## tetragonal Cu₆PdRh in P4/mmm, at the lattice parameters of RhNiCu₆
hybrid DFT (HSE06) results
calculated Eg: 0.00 eV

## trigonal Re₃HfS₆Te₂ in P3m1
HSE06+D3(BJ) results
calculated Eg: 0.00 eV

## zinc-blende cadmium selenide, (110)-plane biaxial strain: -3%, cell clamped out of plane
r²SCAN-L results
calculated Eg: 0.92 eV
measured: unstrained CdSe (zincblende, F-43m): band gap = 1.7 eV (300 K)

## In2Al3N5 in R3m
DD-RSH-CAM results
calculated Eg: 2.51 eV

## SrAg2GaZn in Imm2
hybrid DFT (HSE06) results
calculated Eg: 0.00 eV

## monoclinic tantala (Ta₂O₅) in C2/m, under biaxial strain of +2% in the (100) plane
hybrid DFT (HSE06) results
calculated Eg: 4.15 eV
measured: unstrained Ta2O5 (phase not stated): band gap = 4.0 eV (approximate)

## HfPd2Au in Fmmm
DFT (r2SCAN) results
calculated Eg: 0.00 eV

## monoclinic ordered Sn₀.₅Ge₀.₅Se₂ in C2/m
N12-SX results
calculated Eg: 0.82 eV